compound; space group; case; functional; remark; result
In2AlSb3; P-3m1; -; DFT-PBE; -; density of states N(E) averaged over approximately EF ± 0.2 eV 0.626 states/eV per atom
NbMoSe2Te2; P3m1; -; rev-vdW-DF2; -; density of states N(E) averaged over approximately EF ± 0.2 eV 0.578 states/eV per atom
tetragonal BaSrNb2O6; No. 123; +3% biaxial strain in the (100) plane, other dimensions held; DFT-PBE; -; "density of states N(E) averaged over approximately EF ± 0.2 eV 0.284 states/eV per atom; average in-plane stress (σxx + σyy)/2 (tensile > 0) 10.63 GPa"
monoclinic Ta2NbPC2; No. 6; -; DFT-PBEsol; -; density of states N(E) averaged over approximately EF ± 0.2 eV 0.580 states/eV per atom
cubic perovskite YRh3B; -; +4.5% biaxial strain in the (110) plane; SCAN; -; density of states N(E) averaged over approximately EF ± 0.2 eV 0.692 states/eV per atom
tetragonal IrMn; No. 123; -1.5% uniaxial strain along [110]; DFT-PBE; -; "density of states N(E) averaged over approximately EF ± 0.2 eV 0.908 states/eV per atom; mean carrier speed at the Fermi energy 5.157 10⁵ m/s; near-EF spin polarization 16.27 %"
tetragonal CeMo2CSi2; No. 123; +1.5% biaxial strain in the (110) plane; DFT-PBEsol; doubtful; density of states N(E) averaged over approximately EF ± 0.2 eV 0.810 states/eV per atom
monoclinic HfSnP2Br2; No. 6; -; PBE+D3(BJ); -; density of states N(E) averaged over approximately EF ± 0.2 eV 0.312 states/eV per atom
VMo4; Fmmm; -1.5% uniaxial strain along [100]; DFT-PBE; -; "density of states N(E) averaged over approximately EF ± 0.2 eV 0.567 states/eV per atom; energy relative to the unstrained structure 4.393 meV per atom; σ_uniaxial (tensile > 0) -5.881 GPa"
rocksalt titanium nitride; No. 225; -; DFT (LDA); -; "density of states N(E) averaged over approximately EF ± 0.2 eV 0.422 states/eV per atom; mean carrier speed at the Fermi energy 7.052 10⁵ m/s"
La2NiLiSb4; P-4m2; -; DFT-PBE; -; density of states N(E) averaged over approximately EF ± 0.2 eV 0.420 states/eV per atom
CaCuO2; P4/mmm; +3.6% biaxial strain in the (001) plane, other dimensions held; DFT-PBE; -; "density of states N(E) averaged over approximately EF ± 0.2 eV 0.243 states/eV per atom; mean carrier speed at the Fermi energy 5.243 10⁵ m/s; energy relative to the unstrained structure 38.99 meV per atom; average in-plane stress (σxx + σyy)/2 (tensile > 0) 13.03 GPa"